ordered Mg0.25Hg0.75S (No. 160), +1.6% biaxial strain in the (0001) plane
functional: M06-SX
calculated energy gap: 1.06 eV

intermetallic FeRh2Zn (No. 123)
functional: DFT-PBEsol
compression modulus: 215 GPa